Task: estimate the LAK on r2SCAN geometries result for a Ga atom (bonded to 4 O; 3.57 Å from the defect) at interstitial H (charge -1; as H on metal; nearest metals In at 1.8 Å, In at 2.0 Å, Ga at 2.4 Å, Ga at 3.3 Å and Ga at 3.6 Å) in a-In-Ga-O (cation ratio In:Ga = 2:1) (remark: such values missed their lab check; a learned potential made the glass; usually not the lowest form at this charge).
Answer: ⁷¹Ga quadrupolar coupling constant C_Q 23.9 MHz

Q: What does HSE06 on r2SCAN geometries give for a Ga atom (bonded to 4 O; 3.28 Å from the defect) at interstitial H (charge +1; as a hydroxyl; nearest metals In at 2.5 Å, In at 2.6 Å, In at 2.8 Å, In at 2.9 Å and Ga at 3.1 Å) in amorphous In-Ga-Zn-O (In:Ga:Zn = 2:3:1) (remark: such values missed their lab check; a learned potential made the glass)?
A: The ⁷¹Ga quadrupolar coupling constant C_Q is -31.3 MHz.

Q: What does LAK on r2SCAN geometries give for a Ga atom (bonded to 4 O; 2.75 Å from the defect) (the lower in coupling of 2 such) at interstitial H (charge -1; as a hydroxyl; nearest metals Zn at 2.2 Å, Ga at 2.6 Å, Ga at 2.7 Å, Ga at 2.8 Å and Ga at 2.9 Å) in a-Ga-Zn-O (cation ratio Ga:Zn = 5:1) (remark: such values missed their lab check; a learned potential made the glass; metals trap two of the electrons; includes a lasting rearrangement of the glass)?
A: The ⁷¹Ga quadrupolar coupling constant C_Q is -17.5 MHz.

Task: estimate the LAK on r2SCAN geometries result for a Ga atom (bonded to 4 O at 1.84 to 1.87 Å) (the lower in coupling of 2 such) in amorphous Ga2O3 (defect-free, melt-quenched sample 5) (remark: such values missed their lab check; a learned potential made the glass).
Answer: ⁷¹Ga quadrupolar coupling constant C_Q -13.2 MHz

Q: What does DFT-r2SCAN give for a Ga atom (bonded to 5 O; 3.25 Å from the defect) at interstitial H (charge -1; as H on metal; nearest metals Ga at 1.7 Å, In at 2.1 Å, In at 2.1 Å, In at 2.9 Å and Ga at 3.2 Å) in amorphous In-Ga-Zn-O (In:Ga:Zn = 3:2:1) (remark: such values missed their lab check; a learned potential made the glass; usually not the lowest form at this charge)?
A: The ⁷¹Ga quadrupolar coupling constant C_Q is 18.0 MHz and the EFG asymmetry parameter η is 0.66.

Q: What does DFT-r2SCAN give for a Ga atom (bonded to 4 O; 3.11 Å from the defect) at interstitial H (charge +1; as a hydroxyl; nearest metals Zn at 2.3 Å, Ga at 2.4 Å, Zn at 2.8 Å, Ga at 3.0 Å and Ga at 3.1 Å) in a-Ga-Zn-O (cation ratio Ga:Zn = 2:1) (remark: such values missed their lab check; a learned potential made the glass; the sign means little, as η is near 1)?
A: The ⁷¹Ga quadrupolar coupling constant C_Q is 15.3 MHz and the EFG asymmetry parameter η is 0.97.

Task: estimate the DFT-r2SCAN result for a Ga atom (bonded to 4 O; 3.33 Å from the defect) at an O vacancy with one H 2.3 Å away (charge +1; as H on metal; the missing O was bonded to 1 In, 1 Ga and 1 Zn; the metals nearest to the vacant site are In at 2.1 Å, Zn at 2.4 Å, Ga at 3.3 Å, In at 3.5 Å and Zn at 3.7 Å) in low-density amorphous structure of InGaZnO4 at 5.24 grams per cubic centimetre (remark: such values missed their lab check; a learned potential made the glass; includes a lasting rearrangement of the glass).
Answer: ⁷¹Ga quadrupolar coupling constant C_Q 14.7 MHz and EFG asymmetry parameter η 0.58

Task: estimate the LAK on r2SCAN geometries result for a Ga atom (bonded to 4 O; to 5 O without the defect; 2.28 Å from the defect) at an O vacancy holding two H (charge +2; as one H on metal and a hydroxyl; the missing O was bonded to 2 Ga and 2 Zn; nearest metals Zn at 1.5 Å, Ga at 1.9 Å, Zn at 2.2 Å, Ga at 2.3 Å and Ga at 3.3 Å) in amorphous In-Ga-Zn-O (In:Ga:Zn = 1:3:2) (remark: such values missed their lab check; a learned potential made the glass).
Answer: ⁷¹Ga quadrupolar coupling constant C_Q 22.3 MHz

Task: estimate the HSE06 on r2SCAN geometries result for a Ga atom (bonded to 4 O; to 5 O without the defect; 2.53 Å from the defect) at an O vacancy with one H 2.1 Å away (charge -1; as H on metal; the missing O was bonded to 1 In and 2 Ga; the metals nearest to the vacant site are Ga at 1.4 Å, In at 1.7 Å, Ga at 2.5 Å, Ga at 3.4 Å and Ga at 3.4 Å) in a-In-Ga-O (cation ratio In:Ga = 1:1) (remark: such values missed their lab check; a learned potential made the glass; the structure isn't a minimum in HSE06; metals trap two of the electrons, and in HSE06 such forms are almost never as stable as charge +1).
Answer: ⁷¹Ga quadrupolar coupling constant C_Q 29.5 MHz

Task: estimate the LAK on r2SCAN geometries result for a Ga atom (bonded to 4 O; 3.31 Å from the defect) at an O vacancy (charge +2; the missing O was bonded to 2 Ga and 1 Zn; nearest metals Zn at 1.5 Å, Ga at 2.1 Å, Ga at 2.9 Å, Zn at 3.1 Å and Ga at 3.3 Å) in a-Ga-Zn-O (cation ratio Ga:Zn = 1:1) (remark: such values missed their lab check; a learned potential made the glass; includes a lasting rearrangement of the glass; the sign means little, as η is near 1).
Answer: ⁷¹Ga quadrupolar coupling constant C_Q 12.3 MHz

Task: estimate the DFT-r2SCAN result for a Ga atom (bonded to 4 O; 3.77 Å from the defect) at an O vacancy holding two H (charge 0; as two H on metals; the missing O was bonded to 1 Ga and 3 Zn; nearest metals Ga at 1.6 Å, Zn at 2.1 Å, Zn at 2.2 Å, Zn at 3.0 Å and Zn at 3.5 Å) in amorphous Ga-Zn oxide (Ga:Zn = 1:5) (remark: such values missed their lab check; a learned potential made the glass; includes a lasting rearrangement of the glass).
Answer: ⁷¹Ga quadrupolar coupling constant C_Q 16.2 MHz and EFG asymmetry parameter η 0.46

Task: estimate the DFT-r2SCAN result for a Ga atom (bonded to 4 O; 2.70 Å from the defect) at an O vacancy holding one H (charge +1; as H on metal; the missing O was bonded to 2 Ga and 1 Zn; nearest metals Ga at 1.6 Å, Zn at 2.6 Å, Ga at 2.7 Å, Ga at 2.9 Å and Ga at 3.1 Å) in amorphous In-Ga-Zn oxide (In:Ga:Zn = 1:2:1) (remark: such values missed their lab check; a learned potential made the glass).
Answer: ⁷¹Ga quadrupolar coupling constant C_Q 28.0 MHz and EFG asymmetry parameter η 0.26

Q: What does HSE06 on r2SCAN geometries give for a Ga atom (bonded to 4 O; 2.83 Å from the defect) at interstitial H (charge -1; as H on metal; nearest metals Zn at 1.7 Å, In at 1.8 Å, Ga at 2.8 Å, Ga at 2.9 Å and Ga at 3.4 Å) in amorphous In-Ga-Zn-O (In:Ga:Zn = 1:4:1) (remark: such values missed their lab check; a learned potential made the glass; usually not the lowest form at this charge)?
A: The ⁷¹Ga quadrupolar coupling constant C_Q is -15.6 MHz.

Task: estimate the LAK on r2SCAN geometries result for a Ga atom (bonded to 4 O; 2.78 Å from the defect) at interstitial H (charge -1; as a hydroxyl; nearest metals Zn at 2.3 Å, Zn at 2.4 Å, In at 2.5 Å, Zn at 2.7 Å and Ga at 2.8 Å) in amorphous In-Ga-Zn-O (In:Ga:Zn = 5:1:3) (remark: such values missed their lab check; a learned potential made the glass; the structure isn't a minimum in HSE06; it may ionize in a larger cell; metals trap two of the electrons, and in HSE06 such forms are almost never as stable as charge +1; includes a lasting rearrangement of the glass).
Answer: ⁷¹Ga quadrupolar coupling constant C_Q 8.1 MHz

Q: What does r2SCAN with semicore states give for a Ga atom (bonded to 5 O at 1.86 to 2.05 Å) in a-In-Ga-O (cation ratio In:Ga = 1:5) (defect-free, melt-quenched sample 3) (remark: such values missed their lab check; a learned potential made the glass)?
A: The ⁷¹Ga quadrupolar coupling constant C_Q is -16.4 MHz.

Q: What does LAK on r2SCAN geometries give for a Ga atom (bonded to 4 O; 2.84 Å from the defect) at an O vacancy (charge +2; the missing O was bonded to 1 In and 2 Ga; nearest metals Ga at 2.1 Å, Ga at 2.4 Å, Ga at 2.8 Å, In at 3.2 Å and Ga at 3.4 Å) in a-In-Ga-O (cation ratio In:Ga = 1:2) (remark: such values missed their lab check; a learned potential made the glass; includes a lasting rearrangement of the glass)?
A: The ⁷¹Ga quadrupolar coupling constant C_Q is 14.5 MHz.

Q: What does LAK on r2SCAN geometries give for a Ga atom (bonded to 4 O; 3.98 Å from the defect) at an O vacancy (charge +2; the missing O was bonded to 1 In and 3 Zn; nearest metals Zn at 1.8 Å, Zn at 2.0 Å, Zn at 2.2 Å, In at 2.4 Å and Ga at 3.5 Å) in amorphous In-Ga-Zn-O (In:Ga:Zn = 1:1:4) (remark: such values missed their lab check; a learned potential made the glass)?
A: The ⁷¹Ga quadrupolar coupling constant C_Q is -12.2 MHz.

Task: estimate the LAK on r2SCAN geometries result for a Ga atom (bonded to 4 O; 3.67 Å from the defect) at an O vacancy holding one H (charge -1; as H on metal; the missing O was bonded to 3 Ga; nearest metals Ga at 1.5 Å, Ga at 1.9 Å, Ga at 2.0 Å, Zn at 2.5 Å and Zn at 3.4 Å) in amorphous Ga-Zn oxide (Ga:Zn = 1:2) (remark: such values missed their lab check; a learned potential made the glass; it may ionize in a larger cell; metals trap two of the electrons, and in HSE06 such forms are almost never as stable as charge +1; the sign means little, as η is near 1).
Answer: ⁷¹Ga quadrupolar coupling constant C_Q -8.1 MHz

Task: estimate the LAK on r2SCAN geometries result for a Ga atom (bonded to 4 O; 2.71 Å from the defect) at an O vacancy holding two H (charge +2; as one H on metal and a hydroxyl; the missing O was bonded to 2 In and 2 Zn; nearest metals Zn at 1.9 Å, In at 2.2 Å, In at 2.5 Å, Zn at 2.6 Å and Ga at 3.3 Å) in amorphous In-Ga-Zn-O (In:Ga:Zn = 1:1:2) (remark: such values missed their lab check; a learned potential made the glass; the sign means little, as η is near 1).
Answer: ⁷¹Ga quadrupolar coupling constant C_Q 14.5 MHz

Q: What does LAK on r2SCAN geometries give for a Ga atom (bonded to 4 O at 1.82 to 1.86 Å) in amorphous In-Ga-Zn-O (In:Ga:Zn = 3:1:1) (defect-free, melt-quenched sample 6) (remark: such values missed their lab check; a learned potential made the glass)?
A: The ⁷¹Ga quadrupolar coupling constant C_Q is 18.2 MHz.

Q: What does HSE06 on r2SCAN geometries give for a Ga atom (bonded to 4 O; 3.39 Å from the defect) at an O vacancy with one H 3.7 Å away (charge -1; as H on metal; the missing O was bonded to 2 In and 1 Ga; the metals nearest to the vacant site are In at 2.0 Å, In at 2.0 Å, In at 3.4 Å, In at 3.4 Å and In at 3.5 Å) in a-In-Ga-O (cation ratio In:Ga = 3:1) (remark: such values missed their lab check; a learned potential made the glass; metals trap two of the electrons, and in HSE06 such forms are almost never as stable as charge +1; the sign means little, as η is near 1)?
A: The ⁷¹Ga quadrupolar coupling constant C_Q is -10.0 MHz.